* FeNbTa2Zr2 in #12: BLYP (remark: doubtful: the average over energy may be far from the value at the Fermi level itself, and can even change the other way) electronic DOS in a window of about ±0.2 eV centered on the Fermi energy 0.911 states/eV per atom
* CaLaGeSn in Amm2: DFT-PBEsol polycrystalline transverse sound velocity 2.433 km s⁻¹, θ_D^el 266.1 K
* AlCu2Sr2 in #166: DFT-r2SCAN electronic DOS in a window of about ±0.2 eV centered on the Fermi energy 0.649 states/eV per atom
* PtSn3S7Te in #160, +2% uniaxial strain along [0001]: DFT-HSE06 avg. transverse strain ε_T -0.488 %
* Rh7Al in Fm-3m: PET-MAD-S 1.6 (machine-learned potential) volume 13.6 A^3/atom
* Ti5Sc3N8 in #166: DFT-r2SCAN electronic DOS in a window of about ±0.4 eV centered on the Fermi energy 0.353 states/eV per atom
* AlCo2Nd2 in #71: DFT-PBEsol (remark: doubtful) spin polarisation in the vicinity of the Fermi level 75.74 %, largest local spin magnetic moment μ_spin 3.034 μB
* Ga3In2Mg3 in #71: PET-OMAD-S (machine-learned potential) E_form -0.08 eV atom⁻¹
* Ca2Cu3AlGe4 in P-4m2: DFT (LDA) (remark: doubtful: it includes the strain energy of another functional's geometry) E_form -0.44 eV atom⁻¹
* MnCrTa2 in #225: DFT-HSE06 (remark: without LO-TO splitting) highest phonon wavenumber at q = 0 (without LO–TO splitting) 284 1/cm
* CuPdLa2O6 in #148, +2% biaxial strain in the (0001) plane: DFT (LDA) electronic DOS in a window of about ±0.2 eV centered on the Fermi energy 0.555 states/eV per atom
* SnGeSi2O8 in P3: DFT (LDA) (remark: doubtful: it includes the strain energy of another functional's geometry) E_form -2.32 eV atom⁻¹
* Fe5Co2 in C2/m, -1.5% uniaxial strain along [010]: EAM (force field) volume 11.5 A^3/atom
* Ge3NO4F3 in #146: DFT-HSE06 theoretical lowest direct bandgap 2.982 eV
* Ge2Sn4Se5Te in #156, +4.5% shear strain between [1-100] and [11-20]: N12 ΔE vs. the undeformed cell 4.668 meV per atom, shear stress 1.230 GPa
* PdMoTiHf in #99: DFT-HSE06 electronic DOS in a window of about ±0.2 eV centered on the Fermi energy 0.457 states/eV per atom, mean carrier speed at the Fermi energy 5.576 10⁵ m/s
* IrCs4S4 in #12, +3% uniaxial strain along [100]: DFT (LDA) (remark: not the ground state; doubtful: the run may have ended in a false, metastable or unconverged electronic or spin state) magnetic moment 0.00 μB per atom
* La5Sc3Sb8 in R-3m: HSEsol theoretical band gap 0.00 eV
* Pt3Se4 in #12: r2SCAN+rVV10 (remark: doubtful: it includes the strain energy of another functional's geometry) E_form -0.21 eV atom⁻¹
* SnPb3Se2Te2 in #123, +1.5% uniaxial strain along [110], other dimensions held: DFT (LDA) theoretical band gap 0.00 eV
* VRbN2 in #227: DFT-r2SCAN frequency of the lowest Γ-point optical mode (negative values denote imaginary frequencies) -98.20 1/cm
* NbMo3SSe7 in P3m1, -1.6% biaxial strain in the (0001) plane: rVV10 electronic DOS in a window of about ±0.4 eV centered on the Fermi energy 0.273 states/eV per atom, ΔE vs. the undeformed cell 6.806 meV per atom, direction-averaged in-plane stress σ_ip (positive for tension) -3.284 GPa
* Ga6CoCa in #123: MS-PBEl volume 17.8 A^3/atom
* Rb2TlRuF6 in Fm-3m: DFT-PBEsol (remark: doubtful: the average over energy may be far from the value at the Fermi level itself, and can even change the other way) electronic DOS in a window of about ±0.2 eV centered on the Fermi energy 0.820 states/eV per atom